DFT results

crystal & space group & theory & remark & energy of mixing from Zn5In2S8 and Cd5In2S8 in the I-4m2 structure [meV/atom] \\
\hline
In$_{2}$Cd$_{2}$Zn$_{3}$S$_{8}$ & F222 & r2SCAN0 & doubtful: it includes the strain energy of another functional's geometry & 7.683 \\
ZnCd4In2S8 & I-4m2 & DFT-HSE06 & doubtful: it includes the strain energy of another functional's geometry & 5.732 \\